First-principles data

## Cu2Se in Pn-3m
HSE06 hybrid DFT results
calculated band gap Eg: 2.84 eV
observed: Cu2Se (phase not stated): band gap = 1.4 eV

## chalcopyrite MgSiN2, at 10 GPa
HSE06 hybrid DFT results
calculated band gap Eg: 4.88 eV
observed: MgSiN2 (Pna21) at ambient pressure: band gap = 5.6 eV (X-ray emission and absorption)